Calculated properties

## electron-attachment-induced cleavage of vapor-phase ZrHF2 into neutral ZrHF and the atomic fluorine anion
CCSD(T)//ωB97X-D3(BJ) results
remark: not checked against measurements
thermochemical reaction threshold ΔE(0 K): 3.67 eV

## gas-phase dissociative electron attachment e⁻ + AlMe(OH)2 → AlMe(OH) + OH⁻
r²SCAN-D4//ωB97X-D3(BJ) results
remark: not checked against measurements
thermochemical reaction threshold ΔE(0 K): 3.72 eV

## dissociative electron capture by gaseous ZrCl2(NH2)2 to give ZrCl(NH2)2⁻ and atomic chlorine
ωB97M-V//ωB97X-D3(BJ) results
remark: not checked against measurements
thermochemical reaction threshold ΔE(0 K): 4.63 eV

## dissociative ionization of gas-phase BeF2 by electron impact to give BeF⁺ + F + 2e⁻
r²SCAN-D4//ωB97X-D3(BJ) results
remark: not checked against measurements
thermochemical reaction threshold ΔE(0 K): 16.13 eV